{"formula": "surface-hydroxylated m-HfO2(-111) (2.3 OH_t and 2.3 OH_br per nm²)", "case": "surface Hf atom (bonded to 6 O, and to O of the adsorbate; 2.0 Å below the adsorbate-free surface's top heavy atom) beside intact adsorbed hexafluoroacetylacetone (enol), surface concentration Γ = 0.76 nm⁻²", "xc": "HSE06 ΔSCF on r²SCAN+rVV10 geometries", "remark": "its lab check passed, but had no case like this; its calibration, in a metal, may not carry over; at best metastable, as a reacted form is lower; a bond of the surface opens; less sure for a transition metal in a compound", "Hf 4f7/2 BE (vs. E_vac of the adsorbate-free surface, one-point calibration to experiment) [eV]": 21.38}
{"formula": "AlN(0001), with OH on three in four of the top Al atoms and H2O on the rest", "case": "Hf atom (bonded to 4 Cl, and to 3 O of the surface) of intact adsorbed HfCl4, coverage 1.00 per nm²", "xc": "r²SCAN ΔSCF on r²SCAN+rVV10 geometries", "remark": "its lab check passed, but had no case like this; the slab has an unscreened polarization field; the surface is metastable, as it has a lower form; the slab's own field lowers the top's lines by roughly 0.55 eV against the substrate's; its calibration, in a metal, may not carry over; at best metastable, as a reacted form is lower; a bond of the surface opens; less sure for a transition metal in a compound", "Hf 4f7/2 BE (vs. E_vac of the adsorbate-free surface, one-point calibration to experiment) [eV]": 21.88}
{"formula": "α-quartz SiO2(0001) with a geminal silanol density of 9.7 nm⁻²", "case": "Hf atom (in C11H25HfN3; bonded to 3 N and 5 C, and to O of the surface) of reacted HfCp(NMe2)3 (turned into C11H25HfN3 (with H2 from the slab, on O)), surface concentration Γ = 0.70 nm⁻²", "xc": "r²SCAN ΔSCF on r²SCAN+rVV10 geometries", "remark": "its lab check passed, but had no case like this; its calibration, in a metal, may not carry over; other products may be lower; less sure for a transition metal in a compound", "Hf 4f7/2 BE (vs. E_vac of the adsorbate-free surface, one-point calibration to experiment) [eV]": 22.25}
{"formula": "hydroxyl-terminated α-Al2O3(0001) at a bridging OH coverage of 15.3 nm⁻²", "case": "Hf atom (bonded to 4 Br, and to 3 O of the surface) of intact adsorbed HfBr4, surface concentration Γ = 0.73 nm⁻²", "xc": "PBEsol ΔSCF on r²SCAN+rVV10 geometries", "remark": "its lab check passed, but had no case like this; its calibration, in a metal, may not carry over; less sure for a transition metal in a compound", "Hf 4f7/2 BE (vs. E_vac of the adsorbate-free surface, one-point calibration to experiment) [eV]": 20.91}